Computed values

formula; case; functional; magnetic moment [μB per atom]
BaTiNiAs2; slab cut parallel to the (100) plane, thickness ≈ 12 Å, Ta substituted for the outermost Ti; PBEsol; 0.08